HSE predicts that HfRuCoAl (F-43m) has a formation energy of -0.73 eV per atom.